Simulation summary

Q: What does DLPNO-CCSD(T)/CBS//B3LYP-D4 plus ωB97M-V/SMD solvation with no outer waters and a literature proton hydration energy give for the electrochemical reduction of [SnF3(H2O)3]⁺(aq) by 2 e⁻ to give [SnF3]⁻(aq) with loss of 3 H2O (remark: the same calculation in ωB97M-V/SMD missed its lab check; the method's mean absolute error on like measurements is 0.29 V)?
A: The standard electrode potential vs SHE is 0.42 V.

Task: estimate the ωB97M-V/C-PCM//B3LYP-D4 with no outer waters result for the aqueous half-reaction [Sb(OH)4(H2O)2]⁺ + 2 H⁺ + 2 e⁻ ⇌ [Sb(OH)2(H2O)2]⁺ + 2 H2O (remark: the same calculation in ωB97M-V/SMD missed its lab check).
Answer: standard electrode potential vs SHE 0.82 V

Task: estimate the PBE0-D3(BJ)/SMD//B3LYP-D4 with no outer waters result for the aqueous [Sb(OH)6]⁻/[Sb(OH)4]⁻ redox couple (reduction consumes 2 H⁺ and 2 e⁻ and releases 2 H2O) (remark: the same calculation in ωB97M-V/SMD missed its lab check; the method's mean absolute error on like measurements is 0.38 V).
Answer: standard electrode potential vs SHE 0.39 V

Q: What does PBE0-D3(BJ)/SMD//B3LYP-D4 with no outer waters and a literature proton hydration energy give for the aqueous half-reaction [SnF3(OH)(H2O)2] + 2 e⁻ ⇌ [SnF3(OH)]²⁻ + 2 H2O (remark: the same calculation in ωB97M-V/SMD missed its lab check; the method's mean absolute error on like measurements is 0.38 V)?
A: The standard electrode potential vs SHE is -0.30 V.

Task: estimate the PBE0-D3(BJ)/SMD//B3LYP-D4 with no outer waters result for the aqueous half-reaction [MoOF(OH)3]⁻ + H2O + H⁺ + e⁻ ⇌ [MoF(OH)4(H2O)]⁻ (remark: the same calculation in ωB97M-V/SMD missed its lab check; the method's mean absolute error on like measurements is 0.38 V).
Answer: standard electrode potential vs SHE -0.81 V

Task: estimate the ωB97M-V/SMD//B3LYP-D4 with 12 explicit outer waters result for the aqueous half-reaction [WO(OH)3(H2O)2] + H⁺ + e⁻ ⇌ [W(OH)4(H2O)2] (remark: the method's mean absolute error on like measurements is 0.19 V).
Answer: standard electrode potential vs SHE -0.83 V

Q: What does ωB97M-V/C-PCM//B3LYP-D4 with no outer waters give for the aqueous half-reaction [RuF2(OH)3(H2O)]⁻ + H⁺ + e⁻ ⇌ [RuF2(OH)2(H2O)2]⁻ (remark: the same calculation in ωB97M-V/SMD missed its lab check)?
A: The standard electrode potential vs SHE is 0.35 V.

Q: What does LC-ωPBE-D3(BJ)/SMD//B3LYP-D4 with no outer waters and a literature proton hydration energy give for the aqueous half-reaction [SeO2(OH)2] + 2 e⁻ ⇌ [SeO3]²⁻ + H2O (remark: the same calculation in ωB97M-V/SMD missed its lab check; the method's mean absolute error on like measurements is 0.44 V)?
A: The standard electrode potential vs SHE is 0.52 V.

Q: What does PBE0-D3(BJ)/SMD//B3LYP-D4 with no outer waters and a literature proton hydration energy give for the aqueous half-reaction [VOCl(H2O)4]⁺ + e⁻ ⇌ [VCl(OH)2(H2O)3] (remark: the same calculation in ωB97M-V/SMD missed its lab check; the method's mean absolute error on like measurements is 0.38 V)?
A: The standard electrode potential vs SHE is 0.27 V.

Q: What does r²SCAN-D4/SMD//B3LYP-D4 with 12 explicit outer waters give for the aqueous half-reaction [SnF3(OH)3]²⁻ + 2 H⁺ + 2 e⁻ ⇌ [SnF3(OH)]²⁻ + 2 H2O (remark: the method's mean absolute error on like measurements is 0.30 V)?
A: The standard electrode potential vs SHE is -0.02 V.

Task: estimate the r²SCAN-D4/SMD//B3LYP-D4 with 12 explicit outer waters result for the aqueous half-reaction [Ir(OH)5(H2O)]⁻ + H⁺ + e⁻ ⇌ [Ir(OH)4(H2O)2]⁻ (remark: the method's mean absolute error on like measurements is 0.30 V).
Answer: standard electrode potential vs SHE 0.31 V

Task: estimate the r²SCAN-D4/SMD//B3LYP-D4 with no outer waters and a literature proton hydration energy result for the aqueous half-reaction [Sn(C6H4O2)(OH)2(H2O)2] + 2 e⁻ ⇌ [Sn(C6H4O2)(OH)2]²⁻ + 2 H2O (ligand, in any protonation state: catecholate) (remark: the same calculation in ωB97M-V/SMD missed its lab check; the method's mean absolute error on like measurements is 0.26 V).
Answer: standard electrode potential vs SHE -0.53 V

Q: What does r²SCAN-D4/SMD//B3LYP-D4 with no outer waters and a literature proton hydration energy give for the aqueous half-reaction [CoCl4(H2O)2]⁻ + e⁻ ⇌ [CoCl4]²⁻ + 2 H2O (remark: the same calculation in ωB97M-V/SMD missed its lab check; the method's mean absolute error on like measurements is 0.26 V; a closed shell was kept, though an open one is lower; a structure keeps a stray imaginary mode)?
A: The standard electrode potential vs SHE is 1.40 V.

Task: estimate the r²SCAN-D4/SMD//B3LYP-D4 with no outer waters and a literature proton hydration energy result for the aqueous [Co(OH)2(H2O)4]⁺/[Co(OH)2(H2O)4] redox couple (remark: the same calculation in ωB97M-V/SMD missed its lab check; the method's mean absolute error on like measurements is 0.26 V).
Answer: standard electrode potential vs SHE 0.40 V

Task: estimate the LC-ωPBE-D3(BJ)/SMD//B3LYP-D4 with no outer waters and a literature proton hydration energy result for the aqueous half-reaction [Au(H2O)4]³⁺ + 2 e⁻ ⇌ [Au(H2O)2]⁺ + 2 H2O (remark: the same calculation in ωB97M-V/SMD missed its lab check; the method's mean absolute error on like measurements is 0.44 V).
Answer: standard electrode potential vs SHE 2.21 V

Q: What does ωB97M-V/SMD//B3LYP-D4 with 12 explicit outer waters give for the aqueous [TeO(OH)5]⁻/[TeO2(OH)(H2O)]⁻ redox couple (reduction consumes 2 H⁺ and 2 e⁻ and releases 2 H2O) (remark: the method's mean absolute error on like measurements is 0.19 V)?
A: The standard electrode potential vs SHE is 0.93 V.

Q: What does LC-ωPBE-D3(BJ)/SMD//B3LYP-D4 with no outer waters and a literature proton hydration energy give for the aqueous half-reaction [Ir(NH3)(H2O)5]⁴⁺ + e⁻ ⇌ [Ir(NH3)(H2O)5]³⁺ (remark: the same calculation in ωB97M-V/SMD missed its lab check; the method's mean absolute error on like measurements is 0.44 V)?
A: The standard electrode potential vs SHE is 2.99 V.

Task: estimate the LC-ωPBE-D3(BJ)/SMD//B3LYP-D4 with no outer waters and a literature proton hydration energy result for the aqueous half-reaction [Fe(CN)3(H2O)3] + e⁻ ⇌ [Fe(CN)3(H2O)3]⁻ (ligand, in any protonation state: cyanide) (remark: the same calculation in ωB97M-V/SMD missed its lab check; the method's mean absolute error on like measurements is 0.44 V; a species may have a lower form).
Answer: standard electrode potential vs SHE 0.48 V

Task: estimate the r²SCAN-D4/SMD//B3LYP-D4 with no outer waters result for the aqueous half-reaction [MoO(H2O)5]²⁺ + H⁺ + e⁻ ⇌ [Mo(OH)(H2O)5]²⁺ (remark: the same calculation in ωB97M-V/SMD missed its lab check; the method's mean absolute error on like measurements is 0.26 V).
Answer: standard electrode potential vs SHE -0.02 V

Task: estimate the PBE0-D3(BJ)/SMD//B3LYP-D4 with no outer waters and a literature proton hydration energy result for the aqueous half-reaction [Ru(C6H4O2)(H2O)4]⁺ + e⁻ ⇌ [Ru(C6H4O2)(H2O)4] (ligand, in any protonation state: catecholate) (remark: the same calculation in ωB97M-V/SMD missed its lab check; the method's mean absolute error on like measurements is 0.38 V).
Answer: standard electrode potential vs SHE -0.46 V

Task: estimate the ωB97M-V/SMD//B3LYP-D4 with 12 explicit outer waters result for the aqueous half-reaction [CeO(H2O)6]²⁺ + e⁻ ⇌ [Ce(OH)2(H2O)5]⁺ (remark: the method's mean absolute error on like measurements is 0.19 V).
Answer: standard electrode potential vs SHE 1.08 V

Q: What does ωB97M-V/SMD//B3LYP-D4 with 12 explicit outer waters give for the aqueous half-reaction [MoO2(H2O)4]²⁺ + e⁻ ⇌ [MoO(OH)2(H2O)3]⁺ (remark: the method's mean absolute error on like measurements is 0.19 V)?
A: The standard electrode potential vs SHE is 0.54 V.

Q: What does r²SCAN-D4/SMD//B3LYP-D4 with 12 explicit outer waters give for the aqueous half-reaction [MoO(OH)(H2O)4]²⁺ + e⁻ ⇌ [Mo(OH)3(H2O)3]⁺ (remark: the method's mean absolute error on like measurements is 0.30 V)?
A: The standard electrode potential vs SHE is -0.25 V.

Task: estimate the ωB97M-V/SMD//B3LYP-D4 with no outer waters and a literature proton hydration energy result for the aqueous [VOF2(H2O)3]⁺/[VOF2(H2O)3] redox couple (remark: this method missed its lab check; the method's mean absolute error on like measurements is 0.49 V).
Answer: standard electrode potential vs SHE 1.86 V

Q: What does ωB97M-V/SMD//B3LYP-D4 with 12 explicit outer waters give for the aqueous half-reaction [Cu(C6H4NO2)(H2O)4]⁺ + e⁻ ⇌ [Cu(C6H4NO2)(H2O)] + 3 H2O (ligand, in any protonation state: picolinate) (remark: the method's mean absolute error on like measurements is 0.19 V)?
A: The standard electrode potential vs SHE is -0.05 V.

Q: What does PBE0-D3(BJ)/SMD//B3LYP-D4 with 12 explicit outer waters give for the aqueous half-reaction [MoO2F3(H2O)]⁻ + H⁺ + e⁻ ⇌ [MoOF3(OH)(H2O)]⁻ (remark: the method's mean absolute error on like measurements is 0.19 V)?
A: The standard electrode potential vs SHE is 0.22 V.

Task: estimate the LC-ωPBE-D3(BJ)/SMD//B3LYP-D4 with no outer waters and a literature proton hydration energy result for the aqueous half-reaction [CeF3(H2O)5]⁺ + e⁻ ⇌ [CeF3(H2O)3] + 2 H2O (remark: the same calculation in ωB97M-V/SMD missed its lab check; the method's mean absolute error on like measurements is 0.44 V).
Answer: standard electrode potential vs SHE 1.51 V

Q: What does r²SCAN-D4/SMD//B3LYP-D4 with no outer waters and a literature proton hydration energy give for the aqueous half-reaction [Cu(OH)3(H2O)] + e⁻ ⇌ [Cu(OH)3(H2O)]⁻ (remark: the same calculation in ωB97M-V/SMD missed its lab check; the method's mean absolute error on like measurements is 0.26 V)?
A: The standard electrode potential vs SHE is 0.63 V.

Task: estimate the PBE0-D3(BJ)/SMD//B3LYP-D4 with no outer waters and a literature proton hydration energy result for the aqueous half-reaction [Ir(OH)4(H2O)2] + e⁻ ⇌ [Ir(OH)4(H2O)2]⁻ (remark: the same calculation in ωB97M-V/SMD missed its lab check; the method's mean absolute error on like measurements is 0.38 V).
Answer: standard electrode potential vs SHE -0.26 V

Q: What does LC-ωPBE-D3(BJ)/SMD//B3LYP-D4 with no outer waters give for the aqueous half-reaction [VOCl(H2O)4]⁺ + H⁺ + e⁻ ⇌ [VCl(OH)(H2O)4]⁺ (remark: the same calculation in ωB97M-V/SMD missed its lab check; the method's mean absolute error on like measurements is 0.44 V)?
A: The standard electrode potential vs SHE is 0.54 V.

Q: What does r²SCAN-D4/SMD//B3LYP-D4 with 12 explicit outer waters give for the aqueous half-reaction [Co(H3SiO4)(H2O)5]²⁺ + e⁻ ⇌ [Co(H3SiO4)(H2O)5]⁺ (ligand, in any protonation state: silicate) (remark: the method's mean absolute error on like measurements is 0.30 V)?
A: The standard electrode potential vs SHE is 1.00 V.

Q: What does PBE0-D3(BJ)/SMD//B3LYP-D4 with 12 explicit outer waters give for the aqueous half-reaction [Cu(C3H4N2)2(H2O)4]²⁺ + e⁻ ⇌ [Cu(C3H4N2)2]⁺ + 4 H2O (ligand, in any protonation state: pyrazole) (remark: the method's mean absolute error on like measurements is 0.19 V)?
A: The standard electrode potential vs SHE is 0.41 V.